Calculated properties

## ceria (cerium(IV) oxide) [Fm-3m], H at an interstitial site
r2SCAN with HSE06 band edges + a polaron self-interaction correction results
remark: a charge may not be stable; not checked against measurements
ZPL energy for hole capture by the 0 charge state: 3.11 eV
Franck–Condon shift for hole capture at charge 0: 0.51 eV
average phonon energy for hole capture in charge state 0: 64 meV
lower-bound Huang-Rhys factor for capture of a hole by the defect with charge 0: 8.0
classical barrier height E<sub>b</sub> for nonradiative h⁺ capture at q = 0: 3.30 eV
FWHM at 300 K of the luminescence from hole capture by a centre of charge 0: 0.46 eV